Simulation summary

## wurtzite GaN [P63mc], Ca on Ga's site next to Mg on Ga's site, charge -1, spin 1/2, about Cs symmetry, nucleus: Ga with 4 N at 1.90 to 1.97 Å, 3.43 Å from the atom with the most spin, mean of 2 alike
PBEsol on HSE06 geometries results
remark: the isotropic part lacks core polarization
gallium-69 contact hyperfine constant: -9.02 MHz
Ga-69 dipolar hyperfine constant A_dip (A∥ = A_iso + 2A_dip): 0.31 MHz